Computed values

Task: estimate the GW (G₀W₀@PBE) result for InGa₃Se₄ (indium gallium selenide) (space group P3m1).
Answer: computed band gap 1.30 eV

Task: estimate the DFT-LDA result for CuGa₅Se₈ (copper gallium selenide) (space group P4̄2m).
Answer: volume 22.7 Å³ per atom

Task: estimate the DFT-LDA result for CdCl2-type CoCl2 (space group R-3m) (-0.75% biaxial strain in the (0001) plane).
Answer: largest spin moment on one atom 2.400 μB
In the lab, unstrained CoCl2 (rhombohedral, R-3m) shows an ordered moment of 3.1 μB (for Co, neutron diffraction).

Q: What does PET-OMAD-S (machine-learned potential) give for sinoite (disilicon dinitride oxide) (under 16 GPa pressure) (remark: without LO-TO splitting)?
A: The highest zone-center phonon frequency is 1057 cm⁻¹.